Computed values

strontium magnesium nickel germanide (Sr2MgNi3Ge4) (P-4m2, no. 115) by r²SCAN => mean Bader basin volume (Sr) 17.6 Å³, mean Bader basin volume (Mg) 6.3 Å³, mean Bader basin volume (Ni) 16.7 Å³, mean Bader basin volume (Ge) 23.1 Å³
manganese tantalum fluoride (MnTa2F12) (P-1, no. 2) by r²SCAN+U+rVV10 => Curie Weiss temperature -0.091 K
Li3(TeO3)(OH) (P21/m, no. 11) by r²SCAN+rVV10 => calculated band gap 4.1 eV
Ru3Rh2Pt intermetallic (C2/m, no. 12) by r²SCAN => states at Fermi level with spin-orbit coupling 1.05 per eV per atom, cohesive energy with spin-orbit coupling 5.66 eV/atom
TlSrTeBr (R3m) by r²SCAN+rVV10 => electrons per atom (filled shells, Tl 6s) 1.9, band centre from the valence band top (filled shells, Tl 6s) -4.46 eV, electrons per atom (filled shells, Tl 6p) 1.1, electrons per atom (filled shells, Te 5s) 1.8, band centre from the valence band top (filled shells, Te 5s) -9.90 eV, electrons per atom (filled shells, Te 5p) 4.9
Ni6SiAs (P4/mmm, no. 123) by r²SCAN => reflectance (450 nm) 57 %, reflectance (550 nm) 67 %, reflectance (633 nm) 70 %, reflectance (650 nm) 70 %
Cu2Au2Ga intermetallic (C2/c, no. 15) by r²SCAN => plasma frequency 6.49 eV, rms Fermi velocity 9.36 ×10⁵ m/s, resistivity times mean free path 11.7 ×10⁻¹⁶ Ω m², lowest plasma frequency 6.02 eV, highest plasma frequency 7.22 eV, resistivity times mean free path along best axis 9.92 ×10⁻¹⁶ Ω m²
Ni4Pt intermetallic (I4/m, no. 87) by r²SCAN => bulk modulus 224 GPa
FeCuSn4 (I4/mcm) by r²SCAN => states at the Fermi level 0.29 per eV per atom
calcium cadmium antimonide (CaCd2Sb2) (P-3m1, no. 164) by r²SCAN+rVV10 => shear modulus 23.2 GPa, Young's modulus 59.7 GPa, Poisson ratio 0.29, density 5.94 g/cm³, hydrostatic bulk modulus 46.3 GPa, universal anisotropy index 0.28
HfZr2Zn2 (P4/mbm) by r²SCAN => field gradient Vzz (Hf) 7.70 ×10²¹ V/m², field gradient's asymmetry (Hf) 0.00, quadrupole coupling size (Hf) 628 MHz, highest NQR line (Hf) 134 MHz, field gradient Vzz (Zr) -5.90 ×10²¹ V/m², field gradient's asymmetry (Zr) 0.55
Sn4As3Se (Cmmm, no. 65) by r²SCAN+rVV10 => mean Bader charge (Sn) 0.78 e, mean Bader charge (As) -0.76 e, mean Bader charge (Se) -0.85 e
zinc nickel fluoride (ZnNiF6) (R-3, no. 148) by r²SCAN+U => hole mass (in the ab plane) 7.4 m_e, hole mass (along c) 20 m_e
SmMgPd intermetallic (P-62m, no. 189) by r²SCAN => elastic constant (C11) 93.2 GPa, elastic constant (C12) 58.1 GPa, elastic constant (C13) 63.1 GPa, elastic constant (C33) 93.6 GPa, elastic constant (C44) 28.4 GPa
potassium erbium copper sulfide (K2Er4Cu4S9) (C2/m, no. 12) by r²SCAN => hole mass (along b) 0.48 m_e, hole mass (at 10° from [10−1]) 2.0 m_e, hole mass (at 19° from [101]) 2.8 m_e
cerium americium zirconium oxide (Ce3AmZr4O14) (R-3m, no. 166) by r²SCAN+U => magnetisation 0.34 T
HoTl3 intermetallic (Pm-3m, no. 221) by r²SCAN => interband ε2 (0.5 eV) 144, interband ε2 (0.75 eV) 53, interband ε2 (1 eV) 42, interband ε2 (1.25 eV) 35, interband ε2 (1.5 eV) 27, interband ε2 (2 eV) 16
Li4RaN2 (I41/amd) by r²SCAN+SOC => valence spin splitting 0.00 meV, valence spin splitting coefficient α 0.00 eV Å, conduction spin splitting 0.00 meV, conduction spin splitting coefficient α 0.00 eV Å
C13H13NOS (Pc, no. 7) by r²SCAN+rVV10 => electron mass (along b) 0.81 m_e, electron mass (along c) 2.8 m_e
calcium phosphide (Ca3P4) (Fdd2, no. 43) by HSE => calculated band gap 1.5 eV
Ba2Sb3 (Immm) by r²SCAN+rVV10 => mean Bader basin volume (Ba) 29.3 Å³, mean Bader basin volume (Sb) 40.0 Å³
barium magnesium arsenide (BaMgAs2) (Fmm2, no. 42) by r²SCAN+rVV10 => reflectance (450 nm) 32 %, reflectance (550 nm) 27 %, reflectance (633 nm) 30 %, reflectance (650 nm) 31 %
C16H8F8I4S2 (P-1) by r²SCAN+SOC => valence spin splitting 0.00 meV, valence spin splitting coefficient α 0.00 eV Å, conduction spin splitting 0.00 meV, conduction spin splitting coefficient α 0.00 eV Å
SrPtIn4 intermetallic (Pmma, no. 51) by r²SCAN => resistivity times mean free path along worst axis 24.4 ×10⁻¹⁶ Ω m²
barium indium neptunium sulfide (Ba2InNpS6) (P21/c, no. 14) by r²SCAN+rVV10 => net moment 0.2 μB/atom
zinc aluminum fluoride (ZnAlF5) (Immm, no. 71) by r²SCAN shifted to the HSE06 gap => refractive index at long wavelengths 1.42, electronic permittivity 2.01, refractive index at 589 nm 1.42, birefringence at long wavelengths 0.019, birefringence at 589 nm 0.020, Abbe number 110
Au6Zn5Al intermetallic (C2/m, no. 12) by r²SCAN => absorption of a small sphere in water (400 to 700 nm) 12 μm²/μm³, absorption of a small sphere in water (700 to 1350 nm) 2.8 μm²/μm³
lanthanum rhodium indium silicide (La3RhIn3Si2) (P-62m, no. 189) by r²SCAN => nearest neighbours (Rh–In) 2.87 Å, nearest neighbours (In–Si) 2.91 Å, nearest neighbours (La–Rh) 3.03 Å
TaVMo2 intermetallic (P4/mmm, no. 123) by r²SCAN => field gradient Vzz (Ta) 1.46 ×10²¹ V/m², field gradient's asymmetry (Ta) 0.00, quadrupole coupling size (Ta) 112 MHz, highest NQR line (Ta) 23.9 MHz, field gradient Vzz (V) -0.58 ×10²¹ V/m², field gradient's asymmetry (V) 0.00
lanthanum ytterbium hydride (La2YbH8) (Immm, no. 71) by r²SCAN => plasma frequency 1.11 eV, rms Fermi velocity 1.18 ×10⁵ m/s, resistivity times mean free path 80.4 ×10⁻¹⁶ Ω m², lowest plasma frequency 0.98 eV, highest plasma frequency 1.26 eV, resistivity times mean free path along best axis 60.0 ×10⁻¹⁶ Ω m²
cerium neptunium nitride (Ce2NpN4) (Pbam, no. 55) by r²SCAN => electrons per atom (filled shells, Np 5f) 3.7, band centre from the Fermi level (filled shells, Np 5f) -1.91 eV, electrons per atom (filled shells, N 2p) 3.7, band centre from the Fermi level (filled shells, N 2p) -3.18 eV
TaNbCAs (P63mc) by r²SCAN => nearest neighbours (Ta–C) 2.21 Å, nearest neighbours (Nb–C) 2.24 Å, nearest neighbours (Ta–As) 2.66 Å